compound, symmetry, case, theory, result
Ac3V2N6, I4/mmm, -, r2SCAN, (ρλ)_max (worst transport axis) 497 ×10⁻¹⁶ Ω m²
Tl3IF2, #11, -, HSE06, theoretical minimum direct energy gap 3.41 eV; theoretical band-gap energy (incl. SOC) 2.79 eV; theoretical direct band gap with SOC 2.91 eV
Rb2PtH4, #136, -, r2SCAN, valence-band separation E_v1 − E_v2 0.00 eV
CoAgAl2, P4/mmm, -, r2SCAN, electronic density of states at the Fermi level N(E_F) 0.22 per eV per atom
YAg4Al, F-43m, -, r2SCAN, volume 19.4 Å^3/atom
Ta5Mn4Ru, #123, -, r2SCAN, electronic density of states at the Fermi level N(E_F) 0.28 per eV per atom
Ca2IClF2, P4mm, -, r2SCAN+rVV10, theoretical minimum direct energy gap 4.74 eV; theoretical band-gap energy (incl. SOC) 4.41 eV
Ba2LaF7, P21/c, -, r2SCAN, average Bader volume per Ba atom 22.7 Å³; average Bader volume per La atom 18.0 Å³; average Bader volume per F atom 14.4 Å³
Fe2Sb3As, Pm, 121Sb Mössbauer spectrum, r2SCAN, average isomer shift relative to InSb -0.52 mm/s
SrLaCo2Si2, #99, -, r2SCAN, electronic density of states at the Fermi level N(E_F) 0.63 per eV per atom
NaTl2RuCl6, #225, -, HSE06, largest absolute integrated magnetization in any Ru atomic sphere 0.75 μ_B
HfTiSe4, C2/m, -, r2SCAN+rVV10, volume 23.7 Å^3/atom
layered lithium chromium oxide, #166, -, r2SCAN+U, electron effective mass in the ab plane 2.9 m_e; electron m* (∥ c) 14 m_e
CsRb3Th2Te6, C2/m, -, r2SCAN+rVV10, principal EFG component V_zz at the Cs site -8.97 ×10²¹ V/m²; Cs quadrupolar asymmetry parameter η_Q 0.77; Cs NQCC (absolute value) 0.744 MHz; Cs NQR frequency ν_NQR (highest line) 0.149 MHz; principal EFG component V_zz at the Th site -12.9 ×10²¹ V/m²; Th quadrupolar asymmetry parameter η_Q 0.71
Tl2S5, P212121, -, r2SCAN+rVV10, ∂E_g/∂p -50.5 meV/GPa; theoretical bandgap volume deformation potential α_V 0.99 eV; theoretical volume deformation potential of the minimum direct band gap 0.84 eV; bulk modulus (K) 19.7 GPa
Ba5Rh2Ag, #140, -, r2SCAN, average Bader volume per Ba atom 33.3 Å³; average Bader volume per Rh atom 34.2 Å³; average Bader volume per Ag atom 48.1 Å³